First-principles data

compound, symmetry, method, result
ZnGa₂SiAs₄, "I-42m, tetragonal", r2SCAN shifted to the HSE06 gap, ordinary refractive index at 589 nm 3.73; refractive index n_c at 589 nm 3.78
silver magnesium chromium oxide (Ag₂MgCr₂O₈), "Amm2, orthorhombic", r2SCAN, conduction-band effective mass along a 1.9 m_e; electron effective mass along the b axis 2.2 m_e; conduction-band effective mass along c 17 m_e
NaHg₂IO₆, "R-3, rhombohedral", r2SCAN, effective mass of conduction electrons within the a–b plane 0.30 m_e; conduction-band effective mass along c 0.37 m_e
gold arsenide (Au₅As₃), "Amm2, orthorhombic", r2SCAN, enthalpy of formation 0.07 eV atom⁻¹
C13H15BrF4N2, Cc, HSE06, calculated minimum direct band gap 4.13 eV; calculated band gap including spin-orbit coupling 4.04 eV
BaCuIn₂Sn intermetallic, "I4mm, tetragonal", r2SCAN, Bader partial charge averaged over Ba sites 1.23 e; Bader partial charge averaged over Cu sites -0.45 e; Bader partial charge averaged over In sites -0.04 e; Bader partial charge averaged over Sn sites -0.71 e
Ba2RhPdIn4, Amm2, r2SCAN, bulk modulus B_0 45 GPa
calcium cobalt iridium boride (Ca₂Co₂Ir₃B₄), "Fmmm, orthorhombic", r2SCAN, reflectivity for light of wavelength 450 nm 47 %; reflectivity for light of wavelength 550 nm 48 %; reflectivity for light of wavelength 633 nm 48 %; reflectivity for light of wavelength 650 nm 49 %
Hf₂PtGa₂ intermetallic, "P4/mbm, tetragonal", r2SCAN, imaginary part of the interband dielectric function at 3 eV 16; imaginary part of the interband dielectric function at 5 eV 10
ScMgCu intermetallic, "P-62m, hexagonal", r2SCAN, 11 component of the elastic stiffness tensor in Voigt notation 97.8 GPa; 12 component of the elastic stiffness tensor in Voigt notation 55.7 GPa; 13 component of the elastic stiffness tensor in Voigt notation 66.3 GPa; 33 component of the elastic stiffness tensor in Voigt notation 83.1 GPa; 44 component of the elastic stiffness tensor in Voigt notation 49.9 GPa
Zr₆FeAu₂ intermetallic, "P-62m, hexagonal", r2SCAN, mean Zr Bader volume 17.4 Å3; mean Fe Bader volume 20.8 Å3; mean Au Bader volume 28.4 Å3
TaIr₃Ga₂ intermetallic, "P4/mmm, tetragonal", r2SCAN, gallium 4p occupation number per atom 2.2; occupied Ga 4p band centre relative to E_F -5.28 eV
C14 Laves phase TaCo₂, -, r2SCAN, "ω_p 2.67 eV; v_F,rms 1.83 ×10⁵ m/s; figure of merit ρ_0λ 14.0 ×10⁻¹⁶ Ω m²; lowest Drude plasma frequency 2.63 eV; plasma frequency along the direction where it is highest 2.70 eV; resistivity scaling figure of merit ρλ for the best axis 13.8 ×10⁻¹⁶ Ω m²"
Zr₃O₃N₂, "Cmcm, orthorhombic", r2SCAN, conduction-band effective mass along a 0.41 m_e; conduction-band effective mass along c 3.0 m_e; electron effective mass along the b axis 4.0 m_e
Au5CdAl2, Immm, r2SCAN, real permittivity ε′ at 633 nm -18; ε″(633 nm) 14
Rb2KAlP2, Ibam, r2SCAN+rVV10, main component V_zz of the EFG tensor at Rb -6.25 ×10²¹ V/m²; Rb-site field-gradient asymmetry parameter 0.84; unsigned quadrupole coupling constant (QCC) of Rb 20.2 MHz; position of the highest-frequency peak in the rubidium NQR spectrum 11.2 MHz; main component V_zz of the EFG tensor at K -4.64 ×10²¹ V/m²; K-site field-gradient asymmetry parameter 0.23